First-principles data

Sc6Nb21C26 (Fm-3m) | LDA | shear modulus 203 GPa | Young's modulus 494 GPa
Ru4Sc3Y2 (I4/mmm) | r2SCAN | shear modulus 40 GPa | Young's modulus 106 GPa
Ti4Au2N3 (P-3m1) | PBEsol | shear modulus 97 GPa | Young's modulus 253 GPa
CsThAu2Sb2 (P63/mmc) | r2SCAN | shear modulus 22 GPa | Young's modulus 57 GPa
Ni6ZrHf (P6_3/mmc) | r2SCAN | shear modulus 93 GPa | Young's modulus 242 GPa
AlHg2Pt5 (P4/mmm) | r2SCAN | shear modulus 45 GPa | Young's modulus 126 GPa
CoNi3Te8 (P-3m1) | r2SCAN+rVV10 | shear modulus 25 GPa | Young's modulus 66 GPa
FeGaAs2O8 (C2) | r2SCAN+U | shear modulus 17 GPa | Young's modulus 37 GPa